DFT results

Pd4InSb [Pnma] by DFT (r2SCAN) -> Bader volume averaged over Pd sites 17.5 Å3, Bader volume averaged over In sites 16.0 Å3, Bader volume averaged over Sb sites 17.0 Å3